Simulation summary

ordered Hf0.25Ti0.25Zr0.5O2 in P1
functional: DFT-PBE
V/N: 11.6 Å^3/atom

zinc-blende InSb(1 1 0), 4.6 Å thick
functional: DFT (r2SCAN)
IP: 5.01 eV
measured: ionisation energy 4.77 eV (single crystal, (110) face, photoelectric threshold)

TaMoSe4 in Cm, two-dimensional crystal, 2-layer-thick film
functional: r2SCAN+rVV10
work function Φ: 5.66 eV

CaPbTi2O6 in P4mm, neutral Pb-on-Ti antisite (site 1 of 2), 40-atom cell, from the pure elements
functional: PET-OMat-S (machine-learned potential)
remark: doubtful: it relaxed to a cell whose proportions differ from the given one's by over 8%
defect formation energy: 7.78 eV